{"formula": "YSc2InN4", "sg": "P4/mmm", "case": "-1% (001) biaxial strain", "xc": "DFT-PBEsol", "energy relative to the unstrained cell [meV/atom]": 3.302, "mean in-plane stress, positive in tension [GPa]": -4.188}
{"formula": "ordered In0.25Al0.75N", "sg": "Amm2", "case": "uniaxially strained by -0.8% along [100]", "xc": "PET-OMat-S (machine-learned potential)", "energy relative to the unstrained cell [meV/atom]": 0.638, "uniaxial stress, positive in tension [GPa]": -2.144}
{"formula": "CaWO4", "sg": "I41/a", "case": "-3% uniaxial strain along [001]", "xc": "DFT-r2SCAN", "energy relative to the unstrained cell [meV/atom]": 4.454, "uniaxial stress, positive in tension [GPa]": -3.738}
{"formula": "β-vanadium pentoxide", "sg": "P21/m", "case": "biaxially strained by +2.4% in the (001) plane, cell otherwise fixed", "xc": "DFT (LDA)", "energy relative to the unstrained cell [meV/atom]": 12.24, "mean in-plane stress, positive in tension [GPa]": 7.094}